Calculated properties

TiO₂(001) (anatase, hydroxylated, terminal OH at 4.7 nm⁻²), Ti atom (in C6H15O3Ti; bonded to 3 O, and to 2 O of the surface) of the adsorbed product of the step O-Ti(OiPr)3* + H2O → O-Ti(OH)(OiPr)2* + iPrOH (earlier: Ti(OiPr)4 binds at O-H and loses OiPr as iPrOH), θ = 0.78 nm⁻²; r²SCAN+rVV10 (remark: the real surface's full reconstruction is left out; the product may have lower forms); minimum Ti–O bond length 1.76 angstrom; longest Ti-O bond distance 2.03 angstrom; min. Ti-O bond length (to surface) 1.82 angstrom; longest Ti–O bond length to the surface 2.08 angstrom; height z (z = 0 at the top heavy atom of the adsorbate-free surface) 0.8 angstrom